DFT results

| Crystal | Symmetry | Method | μ_spin(Fe) [Bohr magnetons] | expt. |
|---|---|---|---|---|
| FeTe2O5Br | P21/c | B3LYP | 3.91 | ordered moment 4.02 μB (single crystal, for Fe, amplitude of incommensurate modulated moment, combined 1.8 K and 5 K data, neutron diffraction) |